(100) RbO surface (space group Immm), film thickness 6.2 Å
functional: DFT (PBE)
E_surf: 0.4 J/m^2

alpha-silicon nitride, neutral vacancy on the nitrogen sublattice (site 4 of 4), supercell size: 28 atoms, chemical potential limit: N-rich
functional: AM05
remark: doubtful: it includes the strain energy of another functional's geometry
defect formation energy: 5.8 eV

NbSiC2 (space group P3m1)
functional: r2SCAN meta-GGA
a-axis length: 3.207 Å
c-axis length: 16.46 Å

Ga₄Al₃As₇ (space group Cm), neutral vacancy on the aluminum sublattice (site 1 of 3), 42-atom supercell
functional: r2SCAN meta-GGA
theoretical largest gap near EF: 1.013 eV
theoretical gap between the highest occupied and lowest unoccupied levels: 0.000 eV